orthorhombic NiZrSnS3 (Cmcm); r²SCAN+rVV10; electrons per atom (filled shells, Ni 3d) 8.8; band centre from the Fermi level (filled shells, Ni 3d) -2.02 eV; electrons per atom (filled shells, Zr 4d) 2.8; electrons per atom (filled shells, Sn 5s) 1.9; band centre from the Fermi level (filled shells, Sn 5s) -6.50 eV; electrons per atom (filled shells, Sn 5p) 1.8
Y2RhPd (P4/mmm); r2SCAN; interband ε2 (0.5 eV) 42; interband ε2 (0.75 eV) 24; interband ε2 (1 eV) 22; interband ε2 (1.25 eV) 18; interband ε2 (1.5 eV) 13; interband ε2 (2 eV) 8.9